DFT results

Task: estimate the DFT-PBEsol result for full-Heusler Ru2MnSi.
Answer: ħω_p for each spin channel 2.6 eV, N(EF) per spin 0.30 per eV per atom, λe-ph (spin-up and spin-down carriers, each) 0.43 and transport e-ph coupling strength for each spin direction 0.42

Task: estimate the DFT-r2SCAN result for ZrIrSi (Pnma).
Answer: unscreened plasma frequency 2.9 eV, Fermi-surface rms of the electron group velocity 0.31 ×10⁶ m/s, DOS at EF summed over both spin channels 0.56 per eV per atom, Eliashberg coupling constant λ 0.69, transport electron-phonon coupling constant 0.73 and phonon energy ħω where cumulative λtr(ω) reaches λtr/2 14 meV